An O atom (bonded to 2 Ga and 1 Zn; 3.43 Å from the defect) at an O vacancy (charge +2; the missing O was bonded to 3 In; nearest metals In at 2.2 Å, In at 2.3 Å, In at 2.6 Å, Ga at 3.3 Å and Zn at 3.7 Å) in InGaZnO$_4$ (amorphous, low density, 4.75 g/cm³) was studied in LAK on r²SCAN geometries (remark: such values missed their lab check; a learned potential made the glass; includes a lasting rearrangement of the glass), where its quadrupole coupling C_Q of ¹⁷O equals 5.39 MHz.